Calculated properties

At the r2SCAN on HSE06 geometries level, Ag on Zn's site next to N on O's site in wurtzite ZnO in P63mc (charge +3, spin 1/2, about Cs symmetry, nucleus: Ag with 2 O at 2.00 Å and 1 N at 2.04 Å, part of the defect, 2.04 Å from the atom with the most spin) (remark: transition-metal guests' couplings missed their lab check; the orbital term is left out, and may be large) shows an isotropic ¹⁰⁷Ag hyperfine coupling a of 13.7 MHz and an axial ¹⁰⁷Ag hyperfine coupling b (A∥ = a + 2b) of 2.54 MHz.
According to HSE06, a silver-for-zirconium substitution in monoclinic ZrO2 in P2_1/c (charge +2, spin 1/2, about C1 symmetry, nucleus: Ag with 6 O at 1.96 to 2.10 Å, part of the defect, 2.87 Å from the atom with the most spin) (remark: transition-metal guests' couplings missed their lab check; a lower, rearranged state exists) has an isotropic ¹⁰⁷Ag hyperfine coupling a of 3.10 MHz and an axial ¹⁰⁷Ag hyperfine coupling b (A∥ = a + 2b) of -0.18 MHz.